{"formula": "amorphous Ga-Zn-O with Ga:Zn = 1:1", "case": "Ga atom (bonded to 4 O; 2.43 Å from the defect) at interstitial H (charge +1; as a hydroxyl; nearest metals Ga at 2.4 Å, Ga at 2.6 Å, Zn at 2.6 Å, Zn at 2.6 Å and Zn at 2.6 Å)", "xc": "r2SCAN", "remark": "not checked against measurements; a learned potential made the glass; includes a lasting rearrangement of the glass; without the cell's charged background, about 0.2 eV higher per unit of positive charge; with the core hole its sign may differ", "Ga 1s BE shift (initial state only) vs. mean Ga BE of the defect-free film [eV]": -0.31, "defect-induced initial-state shift in the Ga 1s binding energy of the same atom [eV]": 0.08}
{"formula": "InGaZnO4 quenched into the amorphous state at 270 K ps⁻¹", "case": "Ga atom (neighbours O at 1.77, 1.85, 1.89 and 1.91 Å; nearest metal Ga at 2.98 Å; 2.09 Å from the defect) at an O vacancy (charge +2; the missing O was bonded to 1 In and 2 Ga; nearest metals Ga at 1.6 Å, Ga at 2.1 Å, In at 2.3 Å, In at 3.3 Å and Zn at 3.6 Å)", "xc": "r2SCAN", "remark": "not checked against measurements; a learned potential made the glass; includes a lasting rearrangement of the glass; without the cell's charged background, about 0.2 eV higher per unit of positive charge; with the core hole its sign may differ", "Ga 1s BE shift (initial state only) vs. mean Ga BE of the defect-free film [eV]": 0.30, "defect-induced initial-state shift in the Ga 1s binding energy of the same atom [eV]": 0.59}
{"formula": "amorphous mixed oxide of indium, gallium and zinc in the atomic proportions 1:3:2", "case": "Ga atom (bonded to 4 O; 3.00 Å from the defect) at interstitial H (charge -1; as H on metal; nearest metals Ga at 1.5 Å, Zn at 2.6 Å, Ga at 3.0 Å, Ga at 3.0 Å and Ga at 3.1 Å)", "xc": "r2SCAN", "remark": "not checked against measurements; a learned potential made the glass; usually not the lowest form at this charge; without the cell's charged background, about 0.2 eV higher per unit of positive charge; with the core hole its sign may differ", "Ga 1s BE shift (initial state only) vs. mean Ga BE of the defect-free film [eV]": -0.23, "defect-induced initial-state shift in the Ga 1s binding energy of the same atom [eV]": 0.02}
{"formula": "amorphous Ga-Zn oxide (Ga:Zn = 1:2)", "case": "Ga atom (bonded to 4 O; 3.42 Å from the defect) at an O vacancy holding two H (charge 0; as two H on metals; the missing O was bonded to 2 Ga and 1 Zn; nearest metals Ga at 1.8 Å, Zn at 2.0 Å, Zn at 2.5 Å, Zn at 2.6 Å and Zn at 3.5 Å)", "xc": "r2SCAN", "remark": "not checked against measurements; a learned potential made the glass; includes a lasting rearrangement of the glass; with the core hole its sign may differ", "Ga 1s BE shift (initial state only) vs. mean Ga BE of the defect-free film [eV]": -0.06, "defect-induced initial-state shift in the Ga 1s binding energy of the same atom [eV]": -0.27}
{"formula": "amorphous In-Ga-Zn oxide (In:Ga:Zn = 1:4:1)", "case": "Ga atom (bonded to 5 O; 3.18 Å from the defect) at interstitial H (charge -1; as H on metal; nearest metals In at 1.9 Å, In at 2.0 Å, Zn at 2.8 Å, In at 2.9 Å and Ga at 3.2 Å)", "xc": "r2SCAN", "remark": "not checked against measurements; a learned potential made the glass; usually not the lowest form at this charge; without the cell's charged background, about 0.2 eV higher per unit of positive charge; with the core hole its sign may differ", "Ga 1s BE shift (initial state only) vs. mean Ga BE of the defect-free film [eV]": -0.31, "defect-induced initial-state shift in the Ga 1s binding energy of the same atom [eV]": -0.55}
{"formula": "amorphous mixed oxide of indium, gallium and zinc in the atomic proportions 3:2:1", "case": "Ga atom (neighbours O at 1.79, 1.84, 1.87 and 1.87 Å; nearest metal Ga at 3.08 Å; 2.82 Å from the defect) at interstitial H (charge +1; as a hydroxyl; nearest metals Ga at 2.4 Å, In at 2.6 Å, Zn at 2.6 Å, Ga at 2.8 Å and In at 3.1 Å)", "xc": "r2SCAN", "remark": "not checked against measurements; a learned potential made the glass; without the cell's charged background, about 0.2 eV higher per unit of positive charge; with the core hole its sign may differ", "Ga 1s BE shift (initial state only) vs. mean Ga BE of the defect-free film [eV]": -0.34, "defect-induced initial-state shift in the Ga 1s binding energy of the same atom [eV]": 0.16}
{"formula": "a-Ga2O3", "case": "Ga atom (with a share of the trapped electrons; neighbours O at 1.88, 1.96 and 1.99 Å; nearest metal Ga at 2.41 Å; 1.9 Å from the defect) at an O vacancy holding one H (charge -1; as H on metal; the missing O was bonded to 3 Ga; nearest metals Ga at 1.7 Å, Ga at 1.9 Å, Ga at 2.3 Å, Ga at 3.4 Å and Ga at 3.6 Å)", "xc": "r2SCAN", "remark": "not checked against measurements; a learned potential made the glass; metals trap two of the electrons, and in HSE06 such forms are almost never as stable as charge +1; without the cell's charged background, about 0.2 eV higher per unit of positive charge; with the core hole its sign may differ", "Ga 1s BE shift (initial state only) vs. mean Ga BE of the defect-free film [eV]": -0.11, "defect-induced initial-state shift in the Ga 1s binding energy of the same atom [eV]": -0.46}
{"formula": "amorphous mixed oxide of indium, gallium and zinc in the atomic proportions 2:3:1", "case": "Ga atom (neighbours O at 1.83, 1.86 and 1.89 Å; H at 1.62 Å; nearest metal Ga at 2.81 Å; 1.62 Å from the defect) at an O vacancy holding one H (charge -1; as H on metal; the missing O was bonded to 2 In, 1 Ga and 1 Zn; nearest metals In at 1.5 Å, In at 1.8 Å, In at 2.6 Å, In at 2.8 Å and Ga at 3.4 Å)", "xc": "r2SCAN", "remark": "not checked against measurements; a learned potential made the glass; metals trap two of the electrons, and in HSE06 such forms are almost never as stable as charge +1; without the cell's charged background, about 0.2 eV higher per unit of positive charge; with the core hole its sign may differ", "Ga 1s BE shift (initial state only) vs. mean Ga BE of the defect-free film [eV]": 0.07, "defect-induced initial-state shift in the Ga 1s binding energy of the same atom [eV]": 0.24}
{"formula": "amorphous mixed oxide of indium, gallium and zinc in the atomic proportions 2:1:1", "case": "Ga atom (bonded to 6 O; to 5 O without the defect; 2.83 Å from the defect) at interstitial H (charge +1; as a hydroxyl; nearest metals In at 2.6 Å, In at 2.8 Å, Ga at 2.8 Å, In at 2.9 Å and Ga at 3.1 Å)", "xc": "r2SCAN", "remark": "not checked against measurements; a learned potential made the glass; without the cell's charged background, about 0.2 eV higher per unit of positive charge; with the core hole its sign may differ", "Ga 1s BE shift (initial state only) vs. mean Ga BE of the defect-free film [eV]": 0.48, "defect-induced initial-state shift in the Ga 1s binding energy of the same atom [eV]": 0.34}
{"formula": "amorphous Ga-Zn oxide (Ga:Zn = 5:1)", "case": "Ga atom (bonded to 4 O; 3.63 Å from the defect) at an O vacancy holding two H (charge 0; as two H on metals; the missing O was bonded to 2 Ga and 2 Zn; nearest metals Zn at 1.8 Å, Ga at 2.0 Å, Ga at 2.1 Å, Zn at 2.3 Å and Ga at 3.3 Å)", "xc": "r2SCAN", "remark": "not checked against measurements; a learned potential made the glass; with the core hole its sign may differ", "Ga 1s BE shift (initial state only) vs. mean Ga BE of the defect-free film [eV]": 0.36, "defect-induced initial-state shift in the Ga 1s binding energy of the same atom [eV]": -0.02}
{"formula": "amorphous mixed oxide of indium, gallium and zinc in the atomic proportions 2:1:2", "case": "Ga atom (bonded to 4 O; 3.49 Å from the defect) at an O vacancy (charge 0; the missing O was bonded to 3 In and 1 Ga; nearest metals Ga at 1.8 Å, In at 2.0 Å, In at 2.4 Å, In at 2.5 Å and Ga at 3.5 Å)", "xc": "r2SCAN", "remark": "not checked against measurements; a learned potential made the glass; with the core hole its sign may differ", "Ga 1s BE shift (initial state only) vs. mean Ga BE of the defect-free film [eV]": 0.23, "defect-induced initial-state shift in the Ga 1s binding energy of the same atom [eV]": 0.15}
{"formula": "amorphous In-Ga oxide (In:Ga = 1:5)", "case": "Ga atom (neighbours O at 1.84, 1.86, 1.86 and 1.89 Å; nearest metal Ga at 3.00 Å), defect-free, quenched sample 2", "xc": "r2SCAN", "remark": "not checked against measurements; a learned potential made the glass", "Ga 1s BE shift (initial state only) vs. mean Ga BE of the defect-free film [eV]": 0.14}
{"formula": "amorphous mixed oxide of indium, gallium and zinc in the atomic proportions 3:1:1", "case": "Ga atom (bonded to 4 O; to 5 O without the defect; 2.75 Å from the defect) at interstitial H (charge -1; as H on metal; nearest metals In at 1.9 Å, In at 1.9 Å, Ga at 2.7 Å, Zn at 3.0 Å and Zn at 3.0 Å)", "xc": "r2SCAN", "remark": "not checked against measurements; a learned potential made the glass; usually not the lowest form at this charge; includes a lasting rearrangement of the glass; without the cell's charged background, about 0.2 eV higher per unit of positive charge; with the core hole its sign may differ", "Ga 1s BE shift (initial state only) vs. mean Ga BE of the defect-free film [eV]": 0.17, "defect-induced initial-state shift in the Ga 1s binding energy of the same atom [eV]": 0.01}
{"formula": "amorphous In-Ga-Zn oxide (In:Ga:Zn = 1:1:2)", "case": "Ga atom (bonded to 4 O; 3.15 Å from the defect) at interstitial H (charge -1; as a hydroxyl; nearest metals In at 2.5 Å, In at 2.6 Å, In at 2.8 Å, Zn at 2.8 Å and Ga at 3.0 Å)", "xc": "r2SCAN", "remark": "not checked against measurements; a learned potential made the glass; metals trap two of the electrons, and in HSE06 such forms are almost never as stable as charge +1; includes a lasting rearrangement of the glass; without the cell's charged background, about 0.2 eV higher per unit of positive charge; with the core hole its sign may differ", "Ga 1s BE shift (initial state only) vs. mean Ga BE of the defect-free film [eV]": -0.25, "defect-induced initial-state shift in the Ga 1s binding energy of the same atom [eV]": 0.18}
{"formula": "amorphous mixed oxide of indium, gallium and zinc in the atomic proportions 1:2:1", "case": "Ga atom (bonded to 4 O; 3.14 Å from the defect) at an O vacancy holding two H (charge +2; as one H on metal and a hydroxyl; the missing O was bonded to 1 In, 2 Ga and 1 Zn; nearest metals Ga at 1.7 Å, Ga at 2.2 Å, In at 2.4 Å, Zn at 2.5 Å and Zn at 3.6 Å)", "xc": "r2SCAN", "remark": "not checked against measurements; a learned potential made the glass; without the cell's charged background, about 0.2 eV higher per unit of positive charge; with the core hole its sign may differ", "Ga 1s BE shift (initial state only) vs. mean Ga BE of the defect-free film [eV]": -0.14, "defect-induced initial-state shift in the Ga 1s binding energy of the same atom [eV]": 0.02}
{"formula": "amorphous In-Ga-O with In:Ga = 3:1", "case": "Ga atom (neighbours O at 1.81, 1.82, 1.83 and 1.93 Å; nearest metal Ga at 3.05 Å; 2.53 Å from the defect) at interstitial H (charge +1; as a hydroxyl; nearest metals Ga at 2.5 Å, In at 2.7 Å, Ga at 2.9 Å, Ga at 3.2 Å and In at 3.2 Å)", "xc": "r2SCAN", "remark": "not checked against measurements; a learned potential made the glass; without the cell's charged background, about 0.2 eV higher per unit of positive charge; with the core hole its sign may differ", "Ga 1s BE shift (initial state only) vs. mean Ga BE of the defect-free film [eV]": 0.11, "defect-induced initial-state shift in the Ga 1s binding energy of the same atom [eV]": 0.50}
{"formula": "amorphous In-Ga-O with In:Ga = 1:1", "case": "Ga atom (with a share of the trapped electrons; neighbours O at 1.87, 1.87 and 1.96 Å; nearest metal Ga at 2.50 Å; 1.51 Å from the defect) at an O vacancy (charge 0; the missing O was bonded to 3 Ga; nearest metals Ga at 1.5 Å, Ga at 1.7 Å, Ga at 2.5 Å, In at 3.0 Å and Ga at 3.3 Å)", "xc": "r2SCAN", "remark": "not checked against measurements; a learned potential made the glass; with the core hole its sign may differ", "Ga 1s BE shift (initial state only) vs. mean Ga BE of the defect-free film [eV]": 0.03, "defect-induced initial-state shift in the Ga 1s binding energy of the same atom [eV]": 0.04}
{"formula": "amorphous In-Ga-Zn oxide (In:Ga:Zn = 4:2:3)", "case": "Ga atom (bonded to 4 O; 3.83 Å from the defect) at an O vacancy (charge 0; the missing O was bonded to 2 In and 2 Ga; nearest metals Ga at 1.5 Å, Ga at 1.9 Å, In at 2.4 Å, In at 2.5 Å and Zn at 3.5 Å)", "xc": "r2SCAN", "remark": "not checked against measurements; a learned potential made the glass; it may ionize in a larger cell; with the core hole its sign may differ", "Ga 1s BE shift (initial state only) vs. mean Ga BE of the defect-free film [eV]": -0.17, "defect-induced initial-state shift in the Ga 1s binding energy of the same atom [eV]": 0.05}
{"formula": "amorphous mixed oxide of indium, gallium and zinc in the atomic proportions 2:2:1", "case": "Ga atom (bonded to 5 O; 3.66 Å from the defect) at interstitial H (charge +1; as a hydroxyl; nearest metals Ga at 2.4 Å, In at 2.5 Å, Ga at 2.5 Å, Zn at 2.6 Å and Ga at 2.9 Å)", "xc": "r2SCAN", "remark": "not checked against measurements; a learned potential made the glass; without the cell's charged background, about 0.2 eV higher per unit of positive charge; with the core hole its sign may differ", "Ga 1s BE shift (initial state only) vs. mean Ga BE of the defect-free film [eV]": -0.22, "defect-induced initial-state shift in the Ga 1s binding energy of the same atom [eV]": 0.13}
{"formula": "amorphous Ga-Zn-O with Ga:Zn = 2:1", "case": "Ga atom (bonded to 4 O; 3.18 Å from the defect) at interstitial H (charge -1; as H on metal; nearest metals Ga at 1.6 Å, Zn at 1.8 Å, Ga at 2.9 Å, Ga at 3.2 Å and Zn at 3.2 Å)", "xc": "r2SCAN", "remark": "not checked against measurements; a learned potential made the glass; usually not the lowest form at this charge; includes a lasting rearrangement of the glass; without the cell's charged background, about 0.2 eV higher per unit of positive charge; with the core hole its sign may differ", "Ga 1s BE shift (initial state only) vs. mean Ga BE of the defect-free film [eV]": 0.50, "defect-induced initial-state shift in the Ga 1s binding energy of the same atom [eV]": -0.25}
{"formula": "amorphous mixed oxide of indium, gallium and zinc in the atomic proportions 5:1:3", "case": "Ga atom (bonded to 5 O; to 4 O without the defect; 3.51 Å from the defect) at interstitial H (charge -1; as a hydroxyl; nearest metals In at 2.5 Å, In at 2.6 Å, In at 2.6 Å, In at 2.7 Å and Zn at 3.4 Å)", "xc": "r2SCAN", "remark": "not checked against measurements; a learned potential made the glass; it may ionize in a larger cell; metals trap two of the electrons, and in HSE06 such forms are almost never as stable as charge +1; includes a lasting rearrangement of the glass; without the cell's charged background, about 0.2 eV higher per unit of positive charge; with the core hole its sign may differ", "Ga 1s BE shift (initial state only) vs. mean Ga BE of the defect-free film [eV]": -0.25, "defect-induced initial-state shift in the Ga 1s binding energy of the same atom [eV]": -0.07}